Computed values

With GW (G0W0 from LDA), we obtain for tetragonal RbNaHI (P4mm) (ε_[001] = +1%, uniaxial) a computed energy band gap of 5.29 eV.

Calculations on rhombohedral Ti2Si3C5 (R3m) with DFT (PBE) yield a computed energy band gap of 0.78 eV.

Calculations on trigonal Hg2SnF6 (mercury tin fluoride) (P-31m) with HSE06 hybrid DFT yield a computed energy band gap of 1.44 eV.

Calculations on monoclinic GaAl2P3 (gallium aluminum phosphide) (Cc) with DFT (PBE) yield a computed energy band gap of 1.66 eV.

With r2SCANh, we obtain for cubic PbTiO3 (Pm-3m) a computed energy band gap of 2.62 eV.

Calculations on monoclinic AlTaO4 (aluminum tantalum oxide) (P2/c) with HSE06@PBE yield a computed energy band gap of 5.52 eV.

With BLYP, we obtain for Ta5Al2C3 (R-3m) (-1% biaxial strain in the (0001) plane) a computed energy band gap of 0.00 eV.

With DFT (PBEsol), we obtain for hexagonal Y2MnFeO6 (yttrium manganese iron oxide) (P-6m2) (at 8 GPa) (remark: not the ground state) a computed energy band gap of 0.00 eV.

Calculations on orthorhombic HfZr3O8 (hafnium zirconium oxide) (Amm2) (ε_[010] = +0.75%, uniaxial) with DFT-LDA yield a computed energy band gap of 3.96 eV.

Calculations on trigonal CuInS2 (copper indium sulfide) (P3m1) with DFT-LDA yield a computed energy band gap of 0.00 eV. Experiment gives CuInS2 (tetragonal, I-42d) a band gap of 1.5 eV (direct).

Calculations on γ-CuBr (F-43m) with DFT (PBEsol) yield a computed energy band gap of 0.44 eV. Measurements on it find a band gap of 2.94 eV (cubic, 293 K).

Calculations on trigonal Mg4GeSiO8 (P3m1) (uniaxially strained by +1.6% along [0001], zero transverse strain) with r2SCAN meta-GGA yield a computed energy band gap of 4.60 eV.

Calculations on monoclinic Sn3GeSi2N8 (Pm) with PBE0@PBE yield a computed energy band gap of 3.25 eV.

Calculations on graphite (C) (P63/mmc) (sheared by +3.38% between the [1-100] and [11-20] axes) with LDA (VWN) yield a computed energy band gap of 0.00 eV. In the lab, unstrained C (graphite, P63/mmc) shows a band gap of 0.0 eV (0 K).

With r2SCAN+rVV10, we obtain for tetragonal CuHgI4 (copper mercury iodide) (P-4m2) a computed energy band gap of 0.00 eV.

Calculations on tetragonal Cs2RbI3 (cesium rubidium iodide) (I4/mmm) (ε_[001] = +3%, uniaxial) with DFT (PBEsol) yield a computed energy band gap of 3.77 eV.